DFT results

## 2H-MoS2 (space group P63/mmc), (N_S + N_S) complex, 2H, exp. lattice constants, q = 0, D3h defect symmetry
HSE06 results
remark: the structure may be metastable in r2SCAN
d(N–N) at the defect: 1.489 angstrom